Zr₂GeSiO₈ (No. 35), neutral missing O atom (v_O) (site 3 of 4), 24-atom cell
functional: PBE
mean outward relaxation of the nearest neighbours around the defect: -0.085 angstrom
largest displacement of a host atom: 0.746 angstrom

HfTiAg (No. 107)
functional: PBEsol
formation energy: -0.1 eV atom⁻¹

In₂Sc₂GaAlN₆ (No. 8)
functional: SevenNet-l3i5 (machine-learned potential)
K0: 141 GPa

In3AlO6 (R3)
functional: PBE+D3(BJ)
mh* (harmonic average over directions): 2.707 m₀